DFT results

| Crystal | Space group | Case | Method | DOS within ~0.4 eV of EF [states/eV per atom] |
|---|---|---|---|---|
| V2TaNb2C5 | C2/m, monoclinic | neutral H interstitial defect (H_i), cell size N_atoms = 30 | r²SCAN | 0.386 |